First-principles data

Within r2SCAN meta-GGA, Pt at the Σ7 (21-30)[0001] symmetric tilt grain boundary in hcp Ru (substituting for Ru 2.1 Å from the boundary plane, one solute atom per 0.61 nm²) (remark: this method missed its lab check) is found to have a segregation energy from a substitutional site in bulk Ru (negative if bound) of -0.15 eV.